Cu5Ge (C2/m), neutral Cu-on-Ge antisite, 36-atom cell, Cu-rich; hybrid DFT (HSE06) (remark: doubtful: it includes the strain energy of another functional's geometry); formation enthalpy: -0.05 eV
Ga2IrRuSr (I-4m2, no. 119), Ru_Ir^{0}, vs. pure elements, 25 atoms/cell; hybrid DFT (HSE06) (remark: doubtful: it includes the strain energy of another functional's geometry); formation enthalpy: 1.28 eV